First-principles data

compound & space group & case & theory & remark & result \\
\hline
alpha-Bi2O2(SeO3) & Aem2 & - & r2SCAN+rVV10 & - & mean phonon frequency (Bi) 104 cm-1; mean phonon frequency (Se) 250 cm-1; mean phonon frequency (O) 378 cm-1 \\
Sn$_{3}$GeTe$_{4}$ & R3m & - & DFT (r2SCAN) & - & Frohlich mass (hole) 0.086 m_e; Frohlich mass (electron) 0.22 m_e \\
CdBeSe2 & I-42d & - & DFT (r2SCAN) & - & highest phonon frequency 503 cm-1; highest longitudinal phonon frequency at gamma 503 cm-1; mean phonon frequency 214 cm-1; Debye temperature of the mean phonon frequency 411 K; widest phonon gap 199 cm-1; zero point energy 39.8 meV/atom \\
CdMg$_{3}$O$_{4}$ & Pmmm & - & DFT (r2SCAN) & - & mean phonon frequency (Mg) 308 cm-1; mean phonon frequency (Cd) 159 cm-1; mean phonon frequency (O) 400 cm-1 \\
FeVP$_{4}$O$_{14}$ & P1 & - & r2SCAN+U and HSE06 & - & static permittivity 13.1 \\
GaInAg$_{2}$Se$_{4}$ & I$\bar{4}$ & - & r2SCAN and r2SCAN+rVV10 & - & electronic permittivity 8.01; ionic permittivity 2.84; refractive index 2.83; birefringence 0.005; reflectance below the gap 0.228; electronic polarisability 34.8 Å³ per formula unit \\
Ca2ZnAsP & Cmc21 & - & DFT (r2SCAN) & - & largest Pockels coefficient 1.26 pm/V; largest n3r 32.4 pm/V; largest n3r over the permittivity along the field 1.94 pm/V \\
Y$_{3}$LaSe$_{6}$ & P2$_{1}$/m & - & r2SCAN+rVV10 & - & rms displacement at 298 K (La, a) 0.089 Å; rms displacement at 298 K (La, b) 0.080 Å; rms displacement at 298 K (La, c) 0.091 Å; rms displacement at 298 K (Y, a) 0.096 Å; rms displacement at 298 K (Y, b) 0.089 Å; rms displacement at 298 K (Y, c) 0.091 Å \\
Ba$_{3}$Te$_{2}$Se & Immm & holes & HSE06 with spin–orbit coupling & - & Seebeck coefficient at 900 K (doping 1e+18 per cm³) 660 μV/K; Seebeck coefficient at 900 K (doping 1e+19 per cm³) 463 μV/K; Seebeck coefficient at 900 K (doping 1e+20 per cm³) 273 μV/K; Seebeck coefficient at 900 K (doping 1e+21 per cm³) 117 μV/K \\
Nb$_{3}$SbP$_{6}$O$_{24}$ & R3 & - & DFT (r2SCAN) & - & highest polar longitudinal frequency 1235 cm-1 \\
SnHfBa$_{2}$O$_{6}$ & Fm$\bar{3}$m & 600 K & DFT (r2SCAN) & - & frequency below which heat is carried in 100 nm grains (50%) 128 cm-1; frequency below which heat is carried in 100 nm grains (90%) 310 cm-1 \\
PtYP & P$\bar{6}$m2 & - & DFT (r2SCAN) & - & superconducting temperature at other mu star (0.10) 0.69 K; superconducting temperature at other mu star (0.16) 0.10 K \\
NiAs$_{2}$O$_{6}$ & P$\bar{3}$1m & - & hybrid DFT (HSE06) & - & electronic permittivity 3.84; refractive index 1.96; birefringence 0.141; reflectance below the gap 0.105; electronic polarisability 10.2 Å³ per formula unit \\
Ag$_{2}$SrSi$_{2}$ & I4/mmm & - & r2SCAN with spin–orbit coupling & The undoped crystal's own electrons and holes change the coefficient by 10 μV/K or more up to 10²⁰ per cm³ at 300 K, up to 10²¹ at 600 K and up to 10²¹ at 900 K, and the second set's often at heavier doping and lower temperature too. Those values hang on the overlap, and on giving electrons and holes the same relaxation time. r2SCAN can close a real gap & undoped Seebeck coefficient with scattering by density of states (300 K) 0 μV/K; undoped Seebeck coefficient with scattering by density of states (600 K) -2 μV/K; undoped Seebeck coefficient with scattering by density of states (900 K) -3 μV/K \\
Ca$_{3}$SrGe$_{2}$ & Pmc2$_{1}$ & electrons & r2SCAN with spin–orbit coupling & The undoped crystal's own electrons and holes change the coefficient by 10 μV/K or more up to 10¹⁸ per cm³ at 900 K, and the second set's often at heavier doping and lower temperature too. Those values hang on the gap, and on giving electrons and holes the same relaxation time. r2SCAN usually makes a gap too narrow. HSE06 gives these bands a gap of 0.81 eV & highest power factor over relaxation time (with a coefficient of at least 100 microvolt per K, 300 K) 3.1 ×10¹⁰ W/(m K² s); highest power factor over relaxation time (with a coefficient of at least 100 microvolt per K, 600 K) 19 ×10¹⁰ W/(m K² s) \\
Sc2Se2S & C2/m & - & DFT (r2SCAN) & - & thermal expansion at 300 K (a) 13.1 ppm/K; thermal expansion at 300 K (b) 12.2 ppm/K; thermal expansion at 300 K (c) 12.3 ppm/K \\
Pt$_{3}$PdAg$_{2}$S$_{8}$ & P2/m & - & DFT (r2SCAN) & - & rms displacement along one axis at 298 K (Ag) 0.124 Å; rms displacement along one axis at 298 K (Pd) 0.074 Å; rms displacement along one axis at 298 K (Pt) 0.074 Å; rms displacement along one axis at 298 K (S) 0.085 Å \\
GeAsP & P2$_{1}$ & 600 K & r2SCAN+rVV10 & - & median free path (heat carriers) 93 nm; median speed (heat carriers) 2.6 km/s; median lifetime (heat carriers) 30 ps \\
AgYTeSe & P2$_{1}$ & - & DFT (r2SCAN) & - & refractive indices for light polarised (at θ = 88° from z and φ = 180° from x) 2.912; refractive indices for light polarised (at θ = 2° from z and φ = 0° from x) 3.023; refractive indices for light polarised (along b) 3.051 \\
CaSnIrO6 & P-31c & at 600 K & DFT (r2SCAN) & - & lattice thermal conductivity 3.6 W/(m K); isotopically pure lattice thermal conductivity 3.6 W/(m K); lattice thermal conductivity in 100 nm grains 2.9 W/(m K); lattice thermal diffusivity 1.2 mm²/s; isochoric heat capacity 2.88 MJ/(m³ K); heat capacity weighted anharmonic linewidth percent of frequency 3.2 \\
BaGd2Sc2O7 & P42/mnm & at 600 K & DFT (r2SCAN) & - & frequency below which heat is carried in 100 nm grains (50%) 54 cm-1; frequency below which heat is carried in 100 nm grains (90%) 309 cm-1 \\
WNb$_{12}$O$_{33}$ & C2 & - & DFT (r2SCAN) & - & vibrational free energy (50 K) 69 meV/atom; vibrational free energy (100 K) 67 meV/atom; vibrational free energy (200 K) 58 meV/atom; vibrational free energy (298 K) 41 meV/atom; vibrational free energy (600 K) -45 meV/atom; vibrational free energy (1000 K) -215 meV/atom \\
SrBOF$_{3}$ & P2$_{1}$/c & - & DFT (r2SCAN) & without LO-TO splitting & top optical phonon 1268 cm-1 \\
Mg2SiO4 & Fd-3m & at 300 K & DFT (r2SCAN) & - & frequency below which heat is carried (50%) 141 cm-1; frequency below which heat is carried (90%) 325 cm-1 \\